Simulation summary

fcc Ti
functional: DFT-LDA
density of electronic states g(E) within roughly 0.2 eV on either side of the Fermi level: 1.586 states/eV per atom
average v$_{F}$: 3.784 10⁵ m/s
Voigt–Reuss–Hill shear modulus: 35.66 GPa
isotropic Young's modulus in the Voigt–Reuss–Hill (VRH) scheme: 97.59 GPa
C11: 147.8 GPa
C12: 111.2 GPa
experiment: Ti (hcp, P63/mmc): Young's modulus 110 GPa; Ti (α (hcp), P63/mmc): shear modulus 44 GPa (293 K)

ordered Sn$_{3}$P$_{0.5}$As$_{1.5}$ (R$\bar{3}$m, no. 166), with the lattice vectors of Cd$_{6}$PAs$_{3}$
functional: PBE+D3(BJ)
computed band gap: 0.0 eV

WTiCAl (R3m, no. 160)
functional: PBE+rVV10L
remark: doubtful: it includes the strain energy of another functional's geometry
E$_{form}$: -0.4 eV/atom

TiTaC$_{2}$ (R3m, no. 160)
functional: DFT (PBE)
a: 3.386 Å
c: 16.54 Å
crystal density: 7.668 g cm⁻³
average nearest-neighbor distance: 2.063 Å
distance from titanium to the closest atom in its first coordination shell: 2.059 Å
longest Ti bond length in the first coordination shell: 2.089 Å